vdW-DF-cx predicts that Ag1 Rh2 Zr1 (space group P4/mmm) has a formation energy of -0.5 eV per atom. DFT (r2SCAN) gives B6 Sc1 V2 (space group P6/mmm) a formation energy of -0.8 eV per atom. hybrid DFT (HSE06) predicts that ferroelectric NaNO2 has a formation energy of -0.9 eV per atom. Experimentally, it has a formation enthalpy of -358.65 kJ/mol, or -0.92929 eV/atom (298 K). DFT (r2SCAN) gives Y6InBiCO (space group F-43m) a formation energy of -1.2 eV per atom. PET-OMat-S (machine-learned potential) predicts that Ba2La2InGa3Al4 (space group I4mm) has a formation energy of -0.4 eV per atom. DFT (r2SCAN) predicts that Li2ZnCdIn2Se6 (space group P1) has a formation energy of -1.0 eV per atom. BEEF-vdW gives C1 Mo2 Si2 (space group P63/mmc) a formation energy of -0.1 eV per atom. DFT-LDA gives FeAu3 (space group I4/mmm) (remark: doubtful: it includes the strain energy of another functional's geometry) a formation energy of 0.2 eV per atom. r2SCAN+rVV10 predicts that Be2 Cd1 S1 Se2 (space group Cmc21) (remark: doubtful: it includes the strain energy of another functional's geometry) has a formation energy of -0.9 eV per atom. N12 gives Al5 As4 Ga2 Sb3 (space group R3m) a formation energy of -0.2 eV per atom. r2SCAN+D3(BJ) predicts that Ga1 La1 O2 S1 (space group P4mm) has a formation energy of -2.6 eV per atom. MACE-MPA-0 (machine-learned potential) gives La3YO (space group Pm-3m) a formation energy of -1.2 eV per atom.